Calculated properties

pseudomorphic Si0.5Ge0.5/Si(001), Ge atom (bonded to 1 Si at 2.40 Å and 2 Ge at 2.45 to 2.60 Å; 2.1 Å from the defect's centre; 4.9 Å into the Si0.5Ge0.5 from the interface) at a Ge vacancy (charge 0; 3.5 Å into the Si0.5Ge0.5 from the interface) in a stack / HSE06 ΔSCF (remark: atoms' shifts narrowly missed their lab check; one small model of the interface) / Ge 2p CLS vs. the same atom with the defect absent -0.08 eV